Crystal  Symmetry  System  Method  S (900 K, doping 1e+18 cm⁻³) [uV/K]  S (900 K, doping 1e+19 cm⁻³) [uV/K]  S (900 K, doping 1e+20 cm⁻³) [uV/K]  S (900 K, doping 1e+21 cm⁻³) [uV/K]
calcium ferrite-type MgAl2O4  No. 62  holes  HSE06 + spin-orbit coupling  850  651  453  255